Simulation summary

We ran r2SCAN+U on Ni2MoO5 [I41/amd] and found that its largest atomic moment is 1.66 μB, its magnetisation is 0.00 T and its lead of parallel spins over the best other order is -25 meV per magnetic atom.